ordered Cd$_{0.5}$Hg$_{0.5}$S (R3m, rhombohedral), +1.5% biaxial strain in the (10-10) plane, other dimensions held by Stillinger-Weber (force field) -> elastic strain energy 5.251 meV per atom, average in-plane stress (tensile positive) 2.184 GPa
HfGeSi$_{2}$O$_{8}$ (P3, trigonal), +1.6% biaxial strain in the (0001) plane, other dimensions held by DFT (PBEsol) -> elastic strain energy 0.773 meV per atom, average in-plane stress (tensile positive) 0.692 GPa
La-Pt-Ga compound LaPtGa$_{2}$ (Cmmm, orthorhombic), -4.5% biaxial strain in the (010) plane by PET-OMat-S (machine-learned potential) -> elastic strain energy 39.09 meV per atom, average in-plane stress (tensile positive) -5.330 GPa
TiS (titanium sulfide) (P$\bar{6}$m2, hexagonal), +1.6% biaxial strain in the (11-20) plane by PET-OMAD-S (machine-learned potential) -> elastic strain energy 7.193 meV per atom, average in-plane stress (tensile positive) 4.982 GPa
Sb4Te3 (R-3m), -0.75% biaxial strain in the (0001) plane by rev-vdW-DF2 -> elastic strain energy 0.828 meV per atom, average in-plane stress (tensile positive) -0.535 GPa
ordered Ge$_{0.875}$Si$_{0.125}$ (P$\bar{4}$m2, tetragonal), +1% uniaxial strain along [100] by DFT (PBEsol) -> elastic strain energy 0.852 meV per atom, uniaxial stress (tension positive) 1.246 GPa
Ti-Tl compound Ti$_{2}$Tl$_{3}$ (Fdd2, orthorhombic), +3.6% shear strain between [001] and [010] by SevenNet-l3i5 (machine-learned potential) -> elastic strain energy 1.377 meV per atom, tangential stress 0.561 GPa
SnPbSeTe (Pmm2, orthorhombic), +1.2% biaxial strain in the (001) plane by SOGGA -> elastic strain energy 2.252 meV per atom, average in-plane stress (tensile positive) 1.041 GPa
AlB2-type USi$_{2}$, +2% biaxial strain in the (10-10) plane by PET-OMat-S (machine-learned potential) -> elastic strain energy 7.316 meV per atom, average in-plane stress (tensile positive) 3.200 GPa
Sr-Pd-Al compound Sr$_{2}$Pd$_{2}$Al (Fdd2, orthorhombic), -1% biaxial strain in the (001) plane by PET-OMat-S (machine-learned potential) -> elastic strain energy 1.297 meV per atom, average in-plane stress (tensile positive) -0.836 GPa
TaTi (P4/nmm), +3% biaxial strain in the (100) plane by SevenNet-l3i5 (machine-learned potential) -> elastic strain energy 6.735 meV per atom, average in-plane stress (tensile positive) 1.995 GPa
Ni-Cu compound Ni$_{5}$Cu$_{7}$ (P3m1, trigonal), +2.4% biaxial strain in the (0001) plane by PET-OMat-S (machine-learned potential) -> elastic strain energy 12.17 meV per atom, average in-plane stress (tensile positive) 6.855 GPa